Simulation summary

* wurtzite AlN (P63mc), Be on Al's site next to Y on Al's site, charge 0, spin 1/2, about C1 symmetry, nucleus: N with 4 Al at 1.85 to 1.90 Å, 2.83 Å from the atom with the most spin: PBEsol on HSE06 geometries a_iso(¹⁴N) 0.35 MHz, nitrogen-14 anisotropic hyperfine parameter (A∥ − a)/2 1.67 MHz, ¹⁴N quadrupole coupling constant e²qQ/h -0.27 MHz, integrated spin magnetization in the atom's Voronoi volume 0.029 electrons
* wurtzite GaN (P63mc), Ca(Ga)–Fe(Ga) center, charge 0, spin 2, about Cs symmetry, nucleus: N with 1 Fe at 1.82 Å, 2 Ga at 1.96 Å and 1 Ca at 2.28 Å, 1.82 Å from the atom with the most spin: hybrid DFT (HSE06) a_iso(¹⁴N) 2.55 MHz, nitrogen-14 anisotropic hyperfine parameter (A∥ − a)/2 -4.29 MHz, ¹⁴N quadrupole coupling constant e²qQ/h 2.67 MHz, asymmetry of the EFG tensor 0.68, integrated spin magnetization in the atom's Voronoi volume -0.123 electrons, p-orbital spin population in the atom's PAW sphere -0.100 electrons